Simulation summary

formula  space group  functional  volume per atom [Å³/atom]
Rb₂SiBr₆  Fm3̄m  r²SCAN+rVV10  30
Sc6RuGa2  P-62m  r²SCAN  21